Compound; System; Functional; Remark; Result
C–O cleavage step CO(a) → C(a) + O(a) on the Mo(110) facet precovered by CO at a surface density of 7.1 per nm²; slab cell with a surface area of 1.12 nm²; harmonic transition-state theory on RPBE//rev-vdW-DF2; "the barrier may be too high, as the path starts above the reactants' lowest state; any barrier to entering the layer is left out"; log10(sr) at 300 °C, with sr the reactive sticking coefficient without blocking by the layer -7.5
the reaction N2H4* → NH2NH* + H* on Rh(111) precovered with 6.0 Cl per nm²; 1.01 nm² cell; harmonic transition-state theory on rev-vdW-DF2; "this method missed its lab check on clean surfaces' barriers; any barrier to entering the layer is left out"; log10(sr) at 300 °C, with sr the reactive sticking coefficient without blocking by the layer 0.0
scission of surface-bound Co(CO)₄ into surface-bound Co(CO)₃ and CO on Co(0001); -; harmonic transition-state theory on rev-vdW-DF2; "this method missed its lab check on barriers; it probably has a faster way to split; further bonds break past the saddle"; log10 of the reactive uptake coefficient per gas-surface collision at T = 300 °C 0.0
reaction Ru(C6H6)(chd)* → Ru(cyclo[CH2CHCHCHCHCH])(C6H6)* + H* on Ru(0001) precovered with 5.0 O per nm²; 1.59 nm² cell, chd: 1,3-cyclohexadiene; harmonic transition-state theory on r2SCAN+rVV10//rev-vdW-DF2; "the same calculation in rev-vdW-DF2 missed its lab check on clean surfaces' barriers; any barrier to entering the layer is left out; may be too fast, as any rise to the separated fragments isn't counted"; log10(sr) at 300 °C, with sr the reactive sticking coefficient without blocking by the layer -0.1
the reaction SiH4* → SiH3* + H* on Si-terminated C54-TiSi2(111) precovered with 7.3 Cl per nm²; 1.36 nm² cell; harmonic transition-state theory on optB88-vdW//rev-vdW-DF2; "the same calculation in rev-vdW-DF2 missed its lab check on clean surfaces' barriers; the layer has a lower arrangement that the search missed; the surface itself rearranges; counts from the reactant's rearranged layer; the top may be too high, as its layer is in a higher form than the reactant's; may include a further rebuilding of the surface; any barrier to entering the layer is left out"; log10(sr) at 300 °C, with sr the reactive sticking coefficient without blocking by the layer -6.1
F loss from MoF₆* to form MoF₅* and F* on the Si-terminated (112) facet of tetragonal-phase MoSi₂ already carrying 16.9 Si adatoms per nm²; slab cell with a surface area of 1.24 nm²; harmonic transition-state theory on optB88-vdW//rev-vdW-DF2; "the same calculation in rev-vdW-DF2 missed its lab check on clean surfaces' barriers; the layer has a lower arrangement that the search missed; the surface itself rearranges; counts from the reactant's rearranged layer; only an estimate, as no saddle converged; further bonds break past the saddle"; log10 of the reactive uptake coefficient per gas-surface collision at T = 300 °C 0.0
reaction SiH3Cl* → SiH3* + Cl* on Si-terminated NiSi2(111) precovered with 3.3 (EtCp) per nm²; slab cell with a surface area of 1.54 nm²; harmonic transition-state theory on RPBE//rev-vdW-DF2; "the layer has a lower arrangement that the search missed; the barrier may be too high, as the path starts above the reactants' lowest state; the surface itself rearranges; the search may have missed a lower arrangement of the layer"; log10(sr) at 300 °C, with sr the reactive sticking coefficient without blocking by the layer -22.0
the reaction Co(iPr-amd)2* → Co(iPr-amd)* + iPr-amd* on Al/Co-terminated CoAl(110); iPr-amd: N,N'-diisopropylacetamidinate; harmonic transition-state theory on RPBE//rev-vdW-DF2; "the saddle has no imaginary mode on a rigid slab; the program warned about an electronic state; may be bound too weakly, as this method favours another spin; DFT didn't follow the whole path"; log10 of the reactive uptake coefficient per gas-surface collision at T = 300 °C -29.5
the reaction AlCl2I* → AlClI* + Cl* on Al/Rh-terminated RhAl(110); -; harmonic transition-state theory on optB88-vdW//rev-vdW-DF2; "the same calculation in rev-vdW-DF2 missed its lab check on barriers; the saddle has no imaginary mode on a rigid slab"; log10 of the reactive uptake coefficient per gas-surface collision at T = 300 °C 0.0
O₂_ads → 2 O_ads on Ir(111) (PF₃ precoverage = 2.9 nm⁻²); slab cell with a surface area of 1.03 nm²; harmonic transition-state theory on r2SCAN+rVV10//rev-vdW-DF2; "the same calculation in rev-vdW-DF2 missed its lab check on clean surfaces' barriers; any barrier to entering the layer is left out"; log10(sr) at 300 °C, with sr the reactive sticking coefficient without blocking by the layer 0.0
reaction RuCp2* → Ru(cyclo[CCHCHCHCH])(Cp)* + H* on Al-terminated RuAl(100) precovered with 22.3 Ru per nm²; slab cell with a surface area of 1.61 nm²; harmonic transition-state theory on r2SCAN+rVV10//rev-vdW-DF2; "the same calculation in rev-vdW-DF2 missed its lab check on clean surfaces' barriers; the barrier may be far too high, as the path may not begin at the reactant's lowest pose; the program warned about an electronic state; the search may have missed a lower arrangement of the layer; may be too fast, as any rise to the separated fragments isn't counted"; log10 of the reactive uptake coefficient per gas-surface collision at T = 300 °C 0.0
reaction Ni(iPr-amd)2* → Ni(iPr-amd)* + iPr-amd* on Al/Ni-terminated NiAl(110) precovered with 0.6 iPr-amd per nm²; 1.64 nm² cell, iPr-amd: N,N'-diisopropylacetamidinate; harmonic transition-state theory on optB88-vdW//rev-vdW-DF2; "the same calculation in rev-vdW-DF2 missed its lab check on clean surfaces' barriers; the barrier may be far too high, as the top wasn't joined to the reactant; any barrier to entering the layer is left out; no saddle, as the path falls straight to the products; may be too fast, as any rise to the separated fragments isn't counted"; log10(sr) at 300 °C, with sr the reactive sticking coefficient without blocking by the layer -0.4